| Formula | Symmetry | Theory | Effective density of states in the valence band at 300 K [cm^-3] | Energy separation to the next valence band of the same spin [eV] | Magnitude of the VBM offset between spin channels [eV] |
|---|---|---|---|---|---|
| tetragonal Tl2PuF6 | P42/mnm | r²SCAN | 2e+21 | 0.00 | 1.00 |